Computed values

[r2SCAN+SOC] Al4 Au2 Pd1 Pt1 Sr2 in Amm2, no. 38: calculated band gap = 0.00 eV
[HSE] In3 Pd2 in P-3m1, no. 164, (0001) biaxial strain, ε = +2.4%: calculated band gap = 0.00 eV
[DFT-LDA] Mn1 Zn1 in P4/mmm, no. 123, uud state: calculated band gap = 0.00 eV
[r²SCAN] Sr2PtCoSi2 in P-4m2, -1.6% biaxial strain in the (001) plane: calculated band gap = 0.00 eV
[HSE06+D3] Br1 Cl1 In2 Te2 in Cm, no. 8: calculated band gap = 2.18 eV
[HSE] Mg2Sn5S5Se2 in R3m, -2.4% biaxial strain in the (10-10) plane: calculated band gap = 0.00 eV
[rVV10] C5H11NO5 in Cc: calculated band gap = 4.95 eV
[HSE] Ca4 Ge1 Se6 Sn1 in C2/m, no. 12: calculated band gap = 1.76 eV
[HSE] Nb1 Ta6 W5 in Immm, no. 71, (001) biaxial strain, ε = -1%: calculated band gap = 0.00 eV
[WC] Al4 Fe3 Mn2 in P-3m1, no. 164, 4 GPa: calculated band gap = 0.00 eV
[AM05] Au4 Si1 in I4/m, no. 87: calculated band gap = 0.00 eV
[r2SCAN+rVV10] Al1 H5 Na2 in P4/mmm, no. 123, (110) biaxial strain, ε = +2.4%: calculated band gap = 2.26 eV
[HSE] Fr9Bi2Sb in Immm: calculated band gap = 0.18 eV
[HSE06+D3] B1 Ga1 N2 in P-6m2, no. 187, 3 GPa: calculated band gap = 2.32 eV
[HSE] Al5 As1 In1 Sb5 in P3m1, no. 156: calculated band gap = 1.17 eV
[r²SCAN] Mn7PdN2 in P4/mmm (remark: not the ground state): calculated band gap = 0.00 eV
[HSE] Cd1 Hg2 Te4 Zn1 in I-4, no. 82, (001) biaxial strain, ε = +1.6% (remark: doubtful: two programs disagree under PBEsol): calculated band gap = 0.70 eV
[PBEsol+DMFT] AgCoF4 in Cmmm: calculated band gap = 0.00 eV
[HSEsol] Ga2 N5 Sc2 Y1 in R3m, no. 160, in the unit cell of YSc₂In₂N₅: calculated band gap = 1.96 eV
[M08-HX] Au1 Cl3 in P2₁/c, no. 14, +1.5% [001]/[010] shear strain: calculated band gap = 4.99 eV
[BLYP] FeWO4 in P-1: calculated band gap = 0.00 eV
[r2SCAN+rVV10] Mo3 Se3 Te5 W1 in P3m1, no. 156, (0001) biaxial strain, ε = -1.5%: calculated band gap = 0.28 eV
[r²SCAN] LaPt5As in P4/mmm: calculated band gap = 0.00 eV
[GGA-PBEsol] Ga3 Ti2 in Cmcm, no. 63: calculated band gap = 0.00 eV
[HSE] Pb7SSe4Te2 in R-3m: calculated band gap = 0.91 eV
[r2SCAN+rVV10] Ga5 Sn1 Sr5 in P-6m2, no. 187: calculated band gap = 0.00 eV
[r²SCAN] Ba5Pt2Sn in I4/mcm: calculated band gap = 0.00 eV
[GAM] fergusonite LuNbO₄: calculated band gap = 3.68 eV
[DFT-LDA] Ga3 In5 Se8 in P3m1, no. 156, uniaxially strained by +2% along [11-20]: calculated band gap = 0.15 eV
[DD-r2SCANH] Li1 Lu1 S2 in R-3m, no. 166: calculated band gap = 3.52 eV
[vdW-DF-C09] orthorhombic Ag₃Sn, (100) biaxial strain, ε = -1%: calculated band gap = 0.00 eV; vs lab value: unstrained Ag3Sn (Pmmn): band gap = 0 eV (a metal, no gap)
[HSE] Cd1 Mg1 S1 Te1 in Amm2, no. 38: calculated band gap = 0.00 eV